Calculated properties

| Crystal | Method | Remark | Result |
|---|---|---|---|
| Mg(0001) (P6$_3$/mmc)/NaScO$_2$(0001) (R$\bar{3}$m) | r²SCAN+rVV10 | this method failed a lab check: work of separation | work of separation 0.299 J/m² |
| Pnna SnWO4(010) on P63/mmc MoSe2(0001) | r²SCAN+rVV10 | - | work of separation 0.205 J/m²; shortest distance across 3.51 Å; interface dipole -0.0323 eV |
| Pm-3n V3Sb(100) on Fm-3m Au(111) | r²SCAN+rVV10 | - | work of separation 2.79 J/m²; shortest distance across 2.51 Å; contact potential -1.60 eV |
| ZrGe$_2$(010) (Cmcm)/PbS(100) (Fm$\bar{3}$m) | r²SCAN+rVV10 | this method failed a lab check: work of separation | work of separation 1.49 J/m² |